crystal  system  method  EA [eV]
aluminum monophosphide  2D slab  PBE+D3  3.06